Calculated properties

According to PBEsol ΔSCF on HSE06 geometries, an N atom (bonded to 2 H at 1.03 to 1.04 Å, 1 Si at 1.79 Å and 1 Ga at 1.99 Å; bonded to the added H; 1.2 Å into the amorphous Si3N4 from the interface at the metal face (0001) of Al0.25Ga0.75N) at interstitial H (charge +1; 1.8 Å into the amorphous Si3N4 from the interface at the metal face (0001) of Al0.25Ga0.75N) in a stack of Si3N4/Al0.25Ga0.75N system (polar Al0.25Ga0.75N orientations) (remark: atoms' shifts narrowly missed their lab check; one small model of the interface; includes a wider rearrangement of the stack; a bond of the stack has broken) has a final-state relaxation contribution to the N 1s BE shift vs. the same atom with no defect of 0.54 eV.